α-AlF3(11-20) surface, reaction Al* + 3 F* + 3 HNMe2(g) → Al vacancy + Al(NMe2)3(g) + 3 HF(g) at a top Al atom (originally bonded to 5 F), 1.39 nm² cell | HSE06-D3(BJ)//r2SCAN+rVV10 (remark: r2SCAN+rVV10 missed its lab check on which materials etch) | net reaction energy per atom removed: 6.89 eV